MoOF4* + Al* → MoOF3* + AlF* over Mo(110) at an Al precoverage of 14.3 per nm², lateral cell area: 1.12 nm² by harmonic transition-state theory on RPBE//rev-vdW-DF2 (remark: an adsorbed state may be short-lived; it may split as it lands; the saddle has no imaginary mode on a rigid slab; may be too fast, as any rise to the separated fragments isn't counted) => log10 of the site-normalized forward rate constant in s⁻¹ at unit coverages, 200 °C 6.5, log10 of the site-normalized forward rate constant in s⁻¹ at unit coverages, 300 °C 7.6, log10 of the site-normalized forward rate constant in s⁻¹ at unit coverages, 400 °C 8.4
reaction Ru(cymene)(chd)* + O* → Ru(cymene)* + cyclo[CH(O)CH2CH2CHCHCH]* on Ru(10-11), chd: 1,3-cyclohexadiene, cymene: p-cymene by harmonic transition-state theory on RPBE//rev-vdW-DF2 (remark: the path may rise further; a much lower path may exist; only an estimate, as no saddle converged) => log10 of the site-normalized forward rate constant in s⁻¹ at unit coverages, 200 °C -0.7, log10 of the site-normalized forward rate constant in s⁻¹ at unit coverages, 300 °C 1.8, log10 of the site-normalized forward rate constant in s⁻¹ at unit coverages, 400 °C 3.5, log10(k_rev/s⁻¹) at 300 °C, per site at unit coverages -16.9
dissociation of adsorbed CH3CH2C(O)CHCCCH into adsorbed CH2CH2C(O)CHCCCH and H on Ir(100) by harmonic transition-state theory on optB88-vdW//rev-vdW-DF2 (remark: the same calculation in rev-vdW-DF2 missed its lab check on barriers) => base-10 logarithm of the forward reaction rate constant in s⁻¹ at 200 °C 7.9, base-10 logarithm of the forward reaction rate constant in s⁻¹ at 300 °C 8.7, base-10 logarithm of the forward reaction rate constant in s⁻¹ at 400 °C 9.3, log10(k_rev/s⁻¹) at 300 °C, per site at unit coverages 5.6
reaction Ru(acac)2(CO)2* → Ru(acac)(CO)2* + acac* on Al-terminated RuAl(100) precovered with 22.3 Ru per nm², 1.61 nm² cell, acac: acetylacetonate by harmonic transition-state theory on RPBE//rev-vdW-DF2 (remark: the program warned about an electronic state; the search may have missed a lower arrangement of the layer; DFT didn't follow the whole path; may be too fast, as any rise to the separated fragments isn't counted) => base-10 logarithm of the forward reaction rate constant in s⁻¹ at 200 °C 7.7, base-10 logarithm of the forward reaction rate constant in s⁻¹ at 300 °C 8.6, base-10 logarithm of the forward reaction rate constant in s⁻¹ at 400 °C 9.2, base-10 logarithm of the reactive sticking coefficient at 300 °C 0.0